First-principles data

[LDA] Cs2KMoBr3F3 [Fmm2, #42] (remark: doubtful: it includes the strain energy of another functional's geometry): E_mix (ref. Cs2KMoBr6 and Cs2KMoF6, both Fm-3m) = 59.42 meV/atom
[HSE06] Cs2KMoBrF5 [I4mm, #107] (remark: doubtful: the cell and its end members may not have kept one structure): E_mix (ref. Cs2KMoBr6 and Cs2KMoF6, both Fm-3m) = 37.78 meV/atom